Computed values

VPt3 (space group Pm-3m) by WC → DOS within ~0.2 eV of E_F 1.103 states/eV per atom, Fermi velocity averaged over the Fermi surface 2.440 10⁵ m/s, spin polarisation near the Fermi level 73.67 %, largest on-site spin moment 1.422 Bohr magnetons; vs expt.: VPt3 (phase not stated): ordered moment = 1 μB (for V, 1.7 K, atomically ordered)